Simulation summary

[DFT (r2SCAN)] GeLaRh2 (Cmcm): interband ε2 (0.5 eV) = 46, interband ε2 (0.75 eV) = 31, interband ε2 (1 eV) = 28, interband ε2 (1.25 eV) = 33, interband ε2 (1.5 eV) = 24, interband ε2 (2 eV) = 21
[DFT (r2SCAN)] Ga4La3Ni2 (C2/m): interband ε2 (0.5 eV) = 67, interband ε2 (0.75 eV) = 49, interband ε2 (1 eV) = 42, interband ε2 (1.25 eV) = 31, interband ε2 (1.5 eV) = 23, interband ε2 (2 eV) = 19
[r2SCAN+rVV10] BaCl8Cs4K3 (R-3m): interband ε2 (0.5 eV) = 0.02, interband ε2 (0.75 eV) = 0.01, interband ε2 (1 eV) = 0.13, interband ε2 (1.25 eV) = 0.17, interband ε2 (1.5 eV) = 0.15, interband ε2 (2 eV) = 0.12
[DFT (r2SCAN)] CuGa4Rh (I4_1/amd): interband ε2 (0.5 eV) = 81, interband ε2 (0.75 eV) = 45, interband ε2 (1 eV) = 39, interband ε2 (1.25 eV) = 22, interband ε2 (1.5 eV) = 13, interband ε2 (2 eV) = 10
[DFT (r2SCAN)] Au6HfPd2 (C2/m): interband ε2 (3 eV) = 15, interband ε2 (5 eV) = 6.6
[DFT (r2SCAN)] C2Sc3Sn2Zr (P3m1): interband ε2 (0.5 eV) = 34, interband ε2 (0.75 eV) = 23, interband ε2 (1 eV) = 20, interband ε2 (1.25 eV) = 18, interband ε2 (1.5 eV) = 20, interband ε2 (2 eV) = 19
[DFT (r2SCAN)] Pd6Pt2V (Fmmm): interband ε2 (3 eV) = 11, interband ε2 (5 eV) = 4.9
[DFT (r2SCAN)] VRhGa2 (Fm-3m): interband ε2 (3 eV) = 10, interband ε2 (5 eV) = 9.4